At the rVV10 level, TeAsBr (P6₃mc) shows a lowest zone-centre optic mode frequency (negative when imaginary) of 25.30 cm⁻¹.
According to DFT (PBEsol), In₂Ga₄As₃Sb₃ (P3m1) has a bulk modulus B of 55 GPa.
At the DFT (PBEsol) level, Sn2SeS (C2/m) shows a lowest zone-centre optic mode frequency (negative when imaginary) of 12.49 cm⁻¹.
According to DFT (PBEsol), Ag2InBS4 (I-4) (+1% biaxial strain in the (001) plane) has an atomic volume of 19.7 Å³/atom.
According to PET-OMat-S (machine-learned potential), Co₂PtPdSi₂ (P4mm) (+2.25% uniaxial strain along [110]) has a lowest zone-centre optic mode frequency (negative when imaginary) of 80.70 cm⁻¹.
At the DFT (PBEsol) level, L12 NiAu₃ (remark: doubtful) shows a mean Fermi velocity ⟨v_F⟩ of 4.694 10⁵ m/s.
According to HSE06 hybrid DFT, Hf₃Rh₂Cu (P4/mmm) has an atomic volume of 17.2 Å³/atom.
At the optB88-vdW level, TiAgCuSn (F-43m) shows a lowest zone-centre optic mode frequency (negative when imaginary) of 118.8 cm⁻¹.